compound & system & functional & remark & segregation energy from its most stable site in bulk Ru (negative if bound) (mean per solute atom) [eV] \\
\hline
hcp-Ru asymmetric 22° (10 $\bar{9}$ $\bar{1}$ 7)/(5 $\bar{1}$1 6 7) grain boundary with O impurities & lowest arrangement found, 6.75 solute atoms per nm² & DFT-PBEsol & not checked against measurements & -2.61 \\